DFT results

| crystal | symmetry | case | theory | energy relative to the P-6m2 structure [meV/atom] |
|---|---|---|---|---|
| BN | P6$_3$/mmc | NiAs-type before relaxation | rev-vdW-DF2 | 1765 |